Task: estimate the DFT-r2SCAN result for TiCu2 (Cmcm) (+1.5% uniaxial strain along [001], other dimensions held).
Answer: calculated band gap Eg 0.00 eV

Task: estimate the DFT-r2SCAN result for Ga2AlSb3 (F222).
Answer: density of states N(E) averaged over approximately EF ± 0.2 eV 0.340 states/eV per atom

Q: What does DFT-PBEsol give for rhombohedral SrB2S4 (#148) (+3% (0001) biaxial strain, out-of-plane dimension fixed) (remark: doubtful)?
A: The electron effective mass m* is 1.31 m₀.

Q: What does rev-vdW-DF2 give for rhombohedral Sb8S9 (#166)?
A: The enthalpy of formation is -0.30 eV per atom.

Task: estimate the DFT (LDA) result for hexagonal PdTe (#186).
Answer: density of states N(E) averaged over approximately EF ± 0.2 eV 0.789 states/eV per atom, mean carrier speed at the Fermi energy 5.631 10⁵ m/s and structural energy difference relative to the P63/mmc form 273.2 meV/atom

Q: What does MS0 give for rhombohedral GeSn6C (#160) (under an applied pressure of 4 GPa)?
A: The calculated band gap Eg is 0.00 eV.

Q: What does DFT-r2SCAN give for monoclinic CoNi4Si10 (#12) (under uniaxial strain of -1% in the [001] direction)?
A: The lattice parameter a is 12.55 angstrom, the cell length b is 3.801 angstrom, the length of lattice vector c is 9.176 angstrom, the crystal density is 5.007 g/cm^3, the average distance from each atom to its closest neighbor is 2.295 angstrom and the shortest Ni–neighbor distance in the first coordination shell is 2.296 angstrom.

Q: What does vdW-DF-cx give for monoclinic CuSnGeO5 (#15)?
A: The net magnetization is 0.12 μ_B/atom.

In experiments on unstrained ZnSe (F-43m), the band gap is 2.69 eV (bulk, UV-Vis absorption).
Q: What does DD-r2SCANH give for zinc-blende ZnSe (F-43m) (+3.6% shear strain between [110] and [001])?
A: The calculated minimum direct energy gap is 2.481 eV.

Q: What does DFT-r2SCAN give for tetragonal Ti3In (#139)?
A: The enthalpy of formation is -0.19 eV per atom.

Q: What does SevenNet-0+D3(BJ) (machine-learned potential) give for triclinic C4H20Cl6Ir2O6 (#2)?
A: The average volume per atom is 11.1 Å³ per atom.

Q: What does r2SCAN-L give for tetragonal LaFe4Al8 (#139) (spin-paired calculation)?
A: The density of states N(E) averaged over approximately EF ± 0.4 eV is 0.985 states/eV per atom.

Task: estimate the DFT-r2SCAN result for orthorhombic Nb15V (#65) (sheared by +2.25% between the [001] and [100] axes).
Answer: calculated band gap Eg 0.00 eV

Q: What does DFT-HSE06 give for monoclinic Mg2Ge2P3As (#5)?
A: The calculated minimum direct energy gap is 2.034 eV, the modulus of rigidity (Hill average) is 33.90 GPa, the Hill Young's modulus EH is 87.37 GPa, the Poisson's ratio (Hill) is 0.289, the aggregate compressional wave velocity VP is 5.869 km s⁻¹ and the transverse wave speed cT in a polycrystalline solid is 3.199 km s⁻¹.

Q: What does EAM (force field) give for monoclinic Ni3Al5 (#12)?
A: The frequency of the lowest Γ-point optical mode (negative values denote imaginary frequencies) is 120.7 cm-1.

Q: What does r2SCAN-L give for Ag3Cd2SbO6 (C2/m)?
A: The electron effective mass m* is 0.31 m₀.

Q: What does DFT (LDA) give for rhombohedral Ge5S6 (#166) (remark: doubtful: it includes the strain energy of another functional's geometry)?
A: The enthalpy of formation is -0.43 eV per atom.

Task: estimate the DFT-PBEsol result for monoclinic Sr2Pd2TeSeO12 (#5).
Answer: average volume per atom 13.5 Å³ per atom

Q: What does DFT-HSE06 give for monoclinic CsKPH5 (#8)?
A: The calculated band gap Eg is 3.40 eV.

Task: estimate the DFT-r2SCAN result for La2Ru3CoZn4 (P-4m2) (remark: doubtful).
Answer: spin polarisation of the electronic states near the Fermi level -26.05 %

Q: What does DFT (LDA) give for rock-salt InSb (under an applied pressure of 1 GPa)?
A: The density of states N(E) averaged over approximately EF ± 0.2 eV is 0.629 states/eV per atom and the mean carrier speed at the Fermi energy is 10.09 10⁵ m/s.

Task: estimate the GFN1-xTB (tight binding) result for orthorhombic HfSi3C4 (#38) (Imm2 ordering, 42% unlike pairs).
Answer: energy relative to the ordered Amm2 structure 0.004 meV/atom

Task: estimate the DFT-HSE06 result for Pd4Cu3Sn2 (C2/m) (-1% biaxial strain in the (100) plane).
Answer: calculated band gap Eg 0.00 eV

Task: estimate the DFT-r2SCAN result for Mn2IrRh2PtAl2 (P-4m2) (P-4m2 order with 67% unlike pairs).
Answer: net magnetization 1.14 μ_B/atom